Calculated properties

a free-standing (001) film of 4 cation layers cut from monoclinic (P21/c) Hf0.5Zr0.5O2, Hf and Zr in alternate planes, in-plane lattice relaxed, with areas as cut, bare by r²SCAN+rVV10 (remark: not checked against measurements; the film left that phase as it relaxed, and what it became depends on the search) => lower principal in-plane strain from the bulk's lattice (positive if tensile) -8.39 %, higher principal in-plane strain from the bulk's lattice (positive if tensile) 6.52 %, energy gained by relaxing the in-plane lattice 242.6 meV per cation